DFT results

According to r2SCAN, monoclinic O₂Ru in C2/m has an average distance from the Ru site to its 6 nearest neighbors of 1.972 Å.